Simulation summary

Compound & Symmetry & Case & Functional & Remark & Ionization energy [eV] \\
\hline
Rb3I2Br & Immm & (010) surface plane & r2SCAN+rVV10 & - & 5.77 \\
ZrFeI6 & P-31c & (0001) surface plane & r2SCAN+rVV10 & - & 5.58 \\
Ca2Mg2As2O & I4/mmm & (001) surface & DFT-r2SCAN & - & 3.28 \\
AlCdAsSe & R3m & (11-20) surface plane & r2SCAN+rVV10 & - & 5.79 \\
CuCsSe4 & P2_12_12_1 & (001) surface plane & r2SCAN+rVV10 & - & 3.88 \\
scheelite-type TcKO4 & I4_1/a & (001) surface plane & DFT-r2SCAN & - & 7.92 \\
orthorhombic ZnGeN2 & Pna21 & (110) surface & DFT-r2SCAN & - & 5.08 \\
NiTaCs2Te4 & C2/c & (001) surface plane & r2SCAN+rVV10 & - & 3.85 \\
Ti6Ba2O13 & C2/m & (20-1) surface plane & DFT-r2SCAN & - & 2.94 \\
Nb2Tl5S4Br9 & Immm & (110) surface plane & r2SCAN+rVV10 & - & 5.35 \\
Sr5Nb4O15 & P-3c1 & (0001) surface & DFT-r2SCAN & - & 5.53 \\
sulvanite-type NbCu3Te4 & - & (100) surface plane & DFT-r2SCAN & - & 4.56 \\
Ga4CaO7 & C2/c & (111) surface plane & DFT-r2SCAN & - & 6.32 \\
Lu2Mo4O15 & P21/c & (100) surface & DFT-r2SCAN & - & 8.50 \\
ordered Mg0.25Zn0.75Se & I-42m & (102) surface plane & r2SCAN+rVV10 & - & 6.11 \\
V2In2O7 & C2/m & (010) surface plane & DFT-r2SCAN & - & 5.13 \\
TmLiTe2 & P-3m1 & (0001) surface plane & r2SCAN+rVV10 & 4f levels left out & 3.63 \\
RhSbS & P213 & (100) surface & r2SCAN+rVV10 & - & 5.08 \\
Cd2ZnS3 & Imm2 & (100) surface & DFT-r2SCAN & - & 6.25 \\
Nd2TeS2 & P-3m1 & (01-11) surface plane & DFT-r2SCAN & 4f levels left out & 5.58 \\
α-ZnK2Br4 & - & (10-1) surface plane & r2SCAN+rVV10 & - & 6.02 \\
Sn3Ba5 & I4/mcm & (112) surface plane & DFT-r2SCAN & - & 1.97 \\
InGeSe3 & R-3 & (0001) surface & DFT-r2SCAN & - & 6.17 \\
CuSbS3 & R-3 & (0001) surface & r2SCAN+rVV10 & - & 5.95 \\
orthorhombic TiCaO3 & Pnma & (001) surface plane & r2SCAN+U+rVV10 & - & 6.40 \\
InNaO2 & R-3m & (10-14) surface plane & DFT-r2SCAN & - & 5.27 \\
LiLa8Ag7O16 & P-1 & (210) surface & DFT-r2SCAN & - & 4.79 \\
GaScO3 & P6_3cm & (11-20) surface plane & DFT-r2SCAN & - & 6.68 \\
MgAg2SiS4 & Pmn2_1 & (010) surface plane & DFT-r2SCAN & - & 5.70 \\
TaLi5O5 & C2/m & (010) surface plane & DFT-r2SCAN & - & 5.72 \\
ZnYAsO & P4/nmm & (102) surface plane & DFT-r2SCAN & - & 3.87 \\
SnLa4O8 & C2/m & (021) surface plane & r2SCAN+U+rVV10 & - & 5.40 \\